{"formula": "beta-CaB4O7", "xc": "r²SCAN", "band gap's slope at 300 K (by vibrations at a fixed lattice) [meV/K]": -0.72, "band gap's zero point shift (by vibrations at a fixed lattice) [meV]": -860, "band gap's shift at 300 K (by vibrations at a fixed lattice) [meV]": -983}
{"formula": "zincblende AlP", "xc": "r²SCAN", "band gap's slope at 300 K (by vibrations at a fixed lattice) [meV/K]": -0.35, "band gap's zero point shift (by vibrations at a fixed lattice) [meV]": -102, "band gap's shift at 300 K (by vibrations at a fixed lattice) [meV]": -167}
{"formula": "CuAl3As2Se2", "sg": "P-4m2", "xc": "r²SCAN", "band gap's slope at 300 K (by thermal expansion) [meV/K]": -0.10, "band gap's zero point shift (by thermal expansion) [meV]": 2, "band gap's shift at 300 K (by thermal expansion) [meV]": 2}
{"formula": "chalcopyrite ZnGeP2", "xc": "r²SCAN", "band gap's slope at 300 K (by vibrations at a fixed lattice) [meV/K]": -0.32, "band gap's zero point shift (by vibrations at a fixed lattice) [meV]": -68, "band gap's shift at 300 K (by vibrations at a fixed lattice) [meV]": -129}
{"formula": "SnO", "sg": "Pmn21", "xc": "r²SCAN", "band gap's slope at 300 K (by vibrations at a fixed lattice) [meV/K]": -0.59, "band gap's zero point shift (by vibrations at a fixed lattice) [meV]": -148, "band gap's shift at 300 K (by vibrations at a fixed lattice) [meV]": -281}
{"formula": "CuInGa4Se8", "sg": "P-42m", "xc": "r²SCAN", "band gap's slope at 300 K [meV/K]": -0.54, "band gap's zero point shift [meV]": -80, "band gap's shift at 300 K [meV]": -201, "band gap's change from 0 to 300 K [meV]": -121, "mean electronic permittivity": 7.90}
{"formula": "full-Heusler Fe2TiSi", "xc": "r²SCAN", "band gap's slope at 300 K (by vibrations at a fixed lattice) [meV/K]": -0.17, "band gap's zero point shift (by vibrations at a fixed lattice) [meV]": -61, "band gap's shift at 300 K (by vibrations at a fixed lattice) [meV]": -88}
{"formula": "Cu2AlBSe4", "sg": "I-4", "xc": "r²SCAN", "band gap's slope at 300 K [meV/K]": -0.37, "band gap's zero point shift [meV]": -93, "band gap's shift at 300 K [meV]": -159, "band gap's change from 0 to 300 K [meV]": -66, "mean electronic permittivity": 7.80}
{"formula": "β-Al2TiO5", "sg": "Cmcm", "xc": "r²SCAN", "band gap's slope at 300 K (by vibrations at a fixed lattice) [meV/K]": -0.39, "band gap's zero point shift (by vibrations at a fixed lattice) [meV]": -624, "band gap's shift at 300 K (by vibrations at a fixed lattice) [meV]": -667}
{"formula": "orthorhombic perovskite CaTiO3", "xc": "r²SCAN", "band gap's slope at 300 K (by vibrations at a fixed lattice) [meV/K]": -0.08, "band gap's zero point shift (by vibrations at a fixed lattice) [meV]": -400, "band gap's shift at 300 K (by vibrations at a fixed lattice) [meV]": -385}
{"formula": "olivine-type Ca2SiS4", "xc": "r²SCAN", "band gap's slope at 300 K (by vibrations at a fixed lattice) [meV/K]": -0.70, "band gap's zero point shift (by vibrations at a fixed lattice) [meV]": -257, "band gap's shift at 300 K (by vibrations at a fixed lattice) [meV]": -383}
{"formula": "post-titanite CaGe2O5", "xc": "r²SCAN", "band gap's slope at 300 K (by thermal expansion) [meV/K]": -0.24, "band gap's zero point shift (by thermal expansion) [meV]": -89, "band gap's shift at 300 K (by thermal expansion) [meV]": -127}